We ran HSE06 on r2SCAN+rVV10 geometries on Al,Nb-codoped polar orthorhombic ZrO₂ (Pca2₁) with 12.5% Al and 12.5% Nb on the cation sites (zero stress, single Zr₂₄Al₄Nb₄O₆₄ SQS, homogeneous polarization switching via the tetragonal phase) (remark: not checked against measurements; the tetragonal structure is distorted; the reversed state isn't stable) and found that its barrier to reach the tetragonal phase is 3.5 meV per formula unit.
We ran scalar-relativistic ωB97M-V on a free pair of neutral lithium and thallium atoms (lowest-energy spin-unrestricted solution found) (remark: unlike r2SCAN's) and found that its net number of unpaired spins (2.4 Å apart) is 0.00.